NbW3Se8 (Pmm2) by r2SCAN+D3(BJ) -> density of states N(E) averaged over approximately EF ± 0.4 eV 0.263 states/eV per atom
zeta′-Au5Sn by WC -> density of states N(E) averaged over approximately EF ± 0.4 eV 0.290 states/eV per atom
SrPdZnSi2 (I-4m2) by GGA-PBE -> density of states N(E) averaged over approximately EF ± 0.4 eV 0.329 states/eV per atom
cadmium tin diarsenide (R-3m) by TPSS -> density of states N(E) averaged over approximately EF ± 0.4 eV 0.513 states/eV per atom
PtPBr (P3m1), neutral vacancy on the P sublattice, 27-atom cell by r²SCAN -> density of states N(E) averaged over approximately EF ± 0.4 eV 0.335 states/eV per atom
ordered Hf0.5Ti0.5Si2 (Amm2) by revPBE -> density of states N(E) averaged over approximately EF ± 0.4 eV 0.279 states/eV per atom
Fe4CoNi3 (Cmmm), Pt-on-Ni substitution (site 3 of 3), 16.7% Pt by LDA -> density of states N(E) averaged over approximately EF ± 0.4 eV 1.266 states/eV per atom, spin polarisation of the electronic states near the Fermi level 1.33 %, total spin magnetic moment of the cell 24.81 Bohr magnetons, maximum site-projected spin moment 2.369 Bohr magnetons
Ba2TiNbS6 (P-3m1) by r²SCAN (remark: doubtful: the average over energy may be far from the value at the Fermi level itself, and can even change the other way) -> density of states N(E) averaged over approximately EF ± 0.4 eV 0.112 states/eV per atom
CaAl2 (I41/amd) by r2SCAN+D3(BJ) -> density of states N(E) averaged over approximately EF ± 0.4 eV 0.467 states/eV per atom
Heusler TiCo2Sn (Fm-3m), Ni-on-Co substitution, 25% Ni by GGA-PBE -> density of states N(E) averaged over approximately EF ± 0.4 eV 0.686 states/eV per atom, total spin magnetic moment of the cell 2.761 Bohr magnetons, maximum site-projected spin moment 1.092 Bohr magnetons
MoW2Al (Imm2) by PW91 -> density of states N(E) averaged over approximately EF ± 0.4 eV 0.636 states/eV per atom
TiTaSi4 (Amm2), neutral vacancy on the Si sublattice (site 2 of 4), 30-atom cell by rev-vdW-DF2 -> density of states N(E) averaged over approximately EF ± 0.4 eV 0.317 states/eV per atom
rock-salt yttrium monobismuthide (Fm-3m) by GGA-PBEsol -> density of states N(E) averaged over approximately EF ± 0.4 eV 0.167 states/eV per atom
In2AlNAs2 (Imm2), neutral H interstitial defect, 30-atom cell by LDA -> density of states N(E) averaged over approximately EF ± 0.4 eV 0.140 states/eV per atom
Zr3CN2 (P-1), B-on-C substitution, 1 in 4 by GGA-PBEsol -> density of states N(E) averaged over approximately EF ± 0.4 eV 0.275 states/eV per atom
AcH2 (Fm-3m) by r2SCAN+D3(BJ)-ATM -> density of states N(E) averaged over approximately EF ± 0.4 eV 0.274 states/eV per atom